DFT results

According to DFT (r2SCAN), a (511)-oriented Y4PdZn surface (F-43m) has a surface energy of 1.16 J/m².
At the DFT (r2SCAN) level, a (001)-oriented Li2IrIn8 surface (P4/mmm) shows a work function of 4.13 eV.
At the AMSET without the carriers' screening of phonons (r2SCAN's bands fitted to HSE06's, with spin-orbit coupling) level, NaP2 (C2/m) shows a share of polar phonons in the pure crystal's scattering of holes at 600 K of 98 %, a ratio of the best axis's peak power factor with holes at 600 K by AMSET to the worst axis's at that doping of 2.8, a peak power factor with holes at 600 K by AMSET along the best axis of 7.6 μW/(cm K²), a conductivity with 10¹⁹ holes per cm³ at 600 K by AMSET of 17 S/cm and a mobility with 10¹⁹ holes per cm³ at 600 K by AMSET of 11 cm²/(V s).
According to r2SCAN+rVV10, K2In2Te3 (C2/m) has a bulk modulus of 21 GPa.
At the DFT (r2SCAN) level, Ti3Cu4Al2 (P-3m1) shows a computed band gap of 0.00 eV.
At the DFT (r2SCAN) level, a (106)-oriented MnFe5Al6 surface (P4/mmm) shows a work function of 4.65 eV.
When Sr3V2O8 (R-3m) is measured, the optical gap is 3.85 eV (rhombohedral, fundamental absorption boundary, optical absorption). At the hybrid DFT (HSE06) level, strontium orthovanadate (Sr3V2O8) (R-3m) shows a computed least direct gap of 5.58 eV, a density of 4.46 g/cm³ and an energy above competing phases of -70 meV/atom.
At the DFT (r2SCAN) level, V10Ge3Si3 (Fmm2) shows a bulk modulus of 155 GPa.
At the hybrid DFT (HSE06) level, NaTlNiF6 (P-31c) (remark: the magnetic order is undecided) shows a net magnetic moment of 0.22 μB per atom.
According to r2SCAN+rVV10, a (001)-oriented CsCd4P3 surface (P4/mmm) has an ionization potential of 2.12 eV.
According to hybrid DFT (HSE06), BaTa2O6 (Pbam) has a net magnetic moment of 0.00 μB per atom.
According to DFT (r2SCAN), Heusler ScCu2In (Fm-3m) has a shear modulus of 52 GPa and a Young's modulus of 135 GPa.